Calculated properties

* Fe3Ni3O8 (space group R-3m): CHGNet 0.3.0 (machine-learned potential) Hill-averaged shear modulus G_H 31.49 GPa, VRH-averaged elastic modulus E 84.91 GPa, stiffness matrix element C11 145.3 GPa, stiffness matrix element C12 71.46 GPa, stiffness matrix element C13 65.21 GPa, stiffness matrix element C33 145.9 GPa
* L11 CuPt, (101̄0) surface, 5.5-Å-thick slab: DFT-LDA density of states within about 0.2 eV of the Fermi energy 0.825 states/eV per atom